First-principles data

crystal & space group & system & experiment & method & result \\
\hline
Ca₂SrH₆ & P3̄m1 & - & - & r2SCAN+rVV10 & maximum eigenvalue of the hole effective-mass tensor 0.33 m0; energy separation to the next band at the valence band maximum 2.00 eV; smallest splitting between the lowest and next conduction bands near the conduction band minimum 1.43 eV; smallest separation ΔE_min to the next band for near-edge hole states 1.73 eV \\
Hf2TcOs & Fm-3m & - & - & phonons alone in r2SCAN, at 300 K & electron mean free path λ at room temperature (r2SCAN) 14.6 nm \\
TiOF & P4/mmm & - & - & r2SCAN+U & ΔE_f -3.3 eV atom⁻¹ \\
Li₂NaH₃ & Immm & gap: HSE06, wavelength: 589, thickness: 500 & - & r2SCAN with independent particles and HSE06's gap & polarization anisotropy of the absorption onset 0.20 eV; linear absorption coefficient at a wavelength of 589 nm 0.00 per μm; independent-particle electronic dielectric constant 3.10; V_d 18.0 \\
cubic perovskite lithium barium hydride & - & - & - & rev-vdW-DF2 & volume 13 A^3/atom \\
Pb₃NaS₄ & Pm3̄m & - & - & r2SCAN meta-GGA & volume 25 A^3/atom \\
SnCaSr & Pnma & - & - & r2SCAN+rVV10 & maximum eigenvalue of the hole effective-mass tensor 2.07 m0; energy separation to the next band at the valence band maximum 0.39 eV; smallest splitting between the lowest and next conduction bands near the conduction band minimum 0.66 eV; smallest separation ΔE_min to the next band for near-edge hole states 0.16 eV; average effective mass of the heavier carrier 0.55 m0; contrast in directionality between electrons and holes 50.7 \\
AlSrSbTe & P3m1 & - & - & r2SCAN meta-GGA & volume 34 A^3/atom \\
SnCa₃Te₄ & I4/mmm & - & - & an independent-particle absorption spectrum (r2SCAN+rVV10, shifted to HSE06's gap) & birefringence Δn at 589 nm 0.772; real refractive index (589 nm) 2.38; calculated energy of the absorption threshold above the fundamental gap 0.00 eV \\
CoThH₆ & R3̄m & - & - & r2SCAN meta-GGA & largest atom-resolved magnetic moment 0.68 Bohr magnetons; magnetization 0.19 T; magnitude of the spin polarisation P at the Fermi energy 68 %; energy of the lowest non-ferromagnetic order relative to the ferromagnetic state 13 meV per magnetic atom \\
Tc₂WZr & Fm3̄m & - & - & r2SCAN meta-GGA & magnetic moment per atom 0.0 Bohr magnetons per atom \\
PtAg3 & Pm-3m & - & - & r2SCAN meta-GGA & smallest principal plasma frequency 7.18 eV; largest plasma energy ħω_p along any direction 7.18 eV; rms Fermi velocity 10.34 10⁵ m/s; ρλ product 10.6 10⁻¹⁶ Ω m²; ρ_0λ along the optimal transport axis 10.6 10⁻¹⁶ Ω m²; ρλ along the worst axis 10.6 10⁻¹⁶ Ω m² \\
BeMgBr₄ & Cmcm & - & - & rev-vdW-DF2 & ΔE_f -1.2 eV atom⁻¹ \\
TaRb₃O₄ & Pnma & - & - & HSE06, on the structure from r2SCAN+rVV10, of the electrons alone, at long wavelengths & index of refraction calculated with HSE06 1.593; birefringence Δn calculated with HSE06 0.002 \\
CuZr₅Sb₃ & P6₃/mcm & - & - & r2SCAN meta-GGA & theoretical density 7.86 g/cm^3; signed distance to the hull of all other phases (positive above) -61 meV atom⁻¹; crystal binding energy relative to isolated atoms 5.22 eV atom⁻¹; DOS at E_F 0.48 per eV per atom \\
Au₃Li₃GeSb₂ & Imm2 & - & - & r2SCAN meta-GGA & magnetic moment per atom 0.0 Bohr magnetons per atom \\
Na₄C₂N₄H₂(CN₂) & C2 & - & - & r2SCAN, of the electrons alone, at long wavelengths & optical index n 1.614; n_max − n_min 0.066 \\
PdNb₉ & R3̄m & wavelength: 633, thickness: 10 & - & r2SCAN meta-GGA & CIELAB yellow-blue coordinate b* 6; C* (CIE L*C*h) 6; solar absorptance α_s (flat surface) 29 %; luminous transmittance in daylight (10 nm film) 19 %; hyperbolic bandwidth 0.00 eV; reflectance difference between polarizations at 633 nm 8 points \\
USc₂O₆ & P3̄1m & - & - & HSE06 hybrid DFT & calculated E_g (direct) 3.39 eV \\
Ge₄Te₂IBr₃ & R3m & - & - & HSE06 hybrid DFT & calculated E_gap 1.5 eV \\
Zn₄RbAsP₂ & R3̄m & - & - & r2SCAN meta-GGA & electron density-of-states effective mass 1.25 m0; minimum directional electron effective mass 0.23 m0; effective electron mass m_n* in the direction of largest mass 0.93 m0; interband spacing to the next-higher band at the electron band edge 0.53 eV; density of states effective mass of holes m_dh 1.26 m0; minimum eigenvalue of the hole effective-mass tensor 0.38 m0 \\
cadmium(II) bromide (CdBr₂) & Pnnm & - & CdBr2 (R-3m): band gap = 4.47 eV & r2SCAN+rVV10 & calculated E_gap 2.5 eV \\
Ga₄Ni₅Nb & P4/nmm & - & - & r2SCAN meta-GGA & theoretical density 8.90 g/cm^3; signed distance to the hull of all other phases (positive above) 54 meV atom⁻¹; crystal binding energy relative to isolated atoms 4.45 eV atom⁻¹; DOS at E_F 0.52 per eV per atom \\
zirconium germanate (ZrGeO₄) & I4₁/a & - & - & HSE06 hybrid DFT & calculated E_gap 5.8 eV \\